Formula; Symmetry; Case; Functional; Remark; Result
GaInN4Sc2; Cmmm, No. 65; (100)-plane biaxial strain: +3.6%; r2SCAN; -; volume 12.0 Å³/atom
Li2Nb5O16Ta; P1, No. 1; -; r2SCAN; -; static dielectric constant 30.1
Ca2V2O7; P-1; +2% biaxial strain in the (001) plane, other dimensions held; r2SCAN; without LO-TO splitting; highest zone-center phonon frequency 927 cm-1
GeHfP; P4/nmm, No. 129; -; PBEsol; -; volume 17.0 Å³/atom
AgCu5Si; P4/mmm, No. 123; -; r2SCAN; -; "density 8.082 g/cm³; mean distance to the nearest neighbour 2.426 Å; lattice constant a 3.916 Å; lattice constant c 6.080 Å; mean distance from the Cu site to its first shell of neighbours 2.542 Å"
Ag3La2Sc; P4/mmm, No. 123; using the Ca2ScAg3 cell parameters; r2SCAN; -; "mean distance to the nearest neighbour 3.052 Å; mean distance from the La site to its 14 nearest neighbours 3.390 Å"
CaZn2GaAl; I-4m2; -; MS0; -; density of states within about 0.2 eV of the Fermi level 0.325 states/eV per atom
SrYGa2; Amm2; -; HSE06; -; mean Fermi velocity 3.765 10⁵ m/s
Ca2HfSb4Zr; P2/m, No. 10; -; PET-OMat-S (machine-learned potential); -; volume 28.2 Å³/atom
Mn2Se4Si; Cmmm, No. 65; -; TM; doubtful: it includes the strain energy of another functional's geometry; formation energy -0.43 eV/atom
Al5As5GaSb; P3m1, No. 156; (0001)-plane biaxial strain: -3%; GFN1-xTB (tight binding); -; lowest optical phonon at the zone centre (negative if imaginary) -43.87 cm⁻¹
XA-type CoFe2Si; -; under biaxial strain of +1.5% in the (001) plane, other dimensions fixed; r2SCAN; -; "mean distance to the nearest neighbour 2.434 Å; shortest distance from Fe to its first shell of neighbours 2.434 Å; longest distance from Fe to its first shell of neighbours 2.434 Å"
Ba2NPtZn; P4/mmm, No. 123; -; SevenNet-l3i5 (machine-learned potential); -; "shear modulus (Hill average) 30.23 GPa; Young's modulus (Hill average) 76.19 GPa; elastic constant C11 86.30 GPa; elastic constant C12 17.89 GPa; elastic constant C13 15.65 GPa; elastic constant C33 256.5 GPa"
CoNi3Rh2Zn6; Immm, No. 71; -; optB88-vdW; doubtful: it includes the strain energy of another functional's geometry; energy of mixing from RhNiZn2 and CoNiZn2 in the Fm-3m structure 3.471 meV/atom
BiNaSrZn; F-43m, No. 216; using the NaSrHgBi cell parameters; HSEsol; -; calculated band gap 0.40 eV
AlBN2; Pmn2_1, No. 31; at a pressure of 8 GPa; PBEsol; -; "lowest optical phonon at the zone centre (negative if imaginary) 280.3 cm⁻¹; mean lattice thermal conductivity at 300 K 103.6 W/(m K); mean lattice thermal conductivity at 300 K with a single isotope of each element 106.2 W/(m K)"
As4BeGeSiZn; I-4, No. 82; -; PBEsol; -; "hole mass (harmonic mean over directions) 0.159 m_e; shear modulus (Hill average) 48.01 GPa; Young's modulus (Hill average) 118.7 GPa; elastic constant C11 120.0 GPa; elastic constant C12 52.54 GPa"
Br2Ca3IP; P4/mmm, No. 123; -; rMS-RPBEl; -; volume 32.3 Å³/atom
AgAlInMg; Cm, No. 8; -; r2SCAN; -; "electron-phonon coupling constant λ 0.312; electrons' mean free path at 300 K 17.62 nm"
Al6AsInP6; R3m, No. 160; -; PET-MAD-S 1.6 (machine-learned potential); -; volume 21.6 Å³/atom
AgO4Sr2; I4/mmm, No. 139; -; MACE-MPA-0 (machine-learned potential); -; "elastic constant C44 42.71 GPa; Poisson's ratio (Hill average) 0.301; longitudinal speed of sound in a polycrystal 5.341 km/s; transverse speed of sound in a polycrystal 2.850 km/s; elastic Debye temperature 383.2 K"
MoWS2Se2; Cm; -; rVV10; -; volume 20.0 Å³/atom
Pd5Ni; P4/mmm; -; MACE-MPA-0 (machine-learned potential); -; "elastic constant C44 84.34 GPa; Poisson's ratio (Hill average) 0.339; longitudinal speed of sound in a polycrystal 4.516 km/s; transverse speed of sound in a polycrystal 2.228 km/s; elastic Debye temperature 303.6 K"
C2GeSi7; R3m, No. 160; under biaxial strain of -3% in the (0001) plane, other dimensions fixed; OFR2; -; "density of states within about 0.2 eV of the Fermi level 0.120 states/eV per atom; energy relative to the unstrained cell 23.43 meV/atom; mean in-plane stress, positive in tension -7.404 GPa"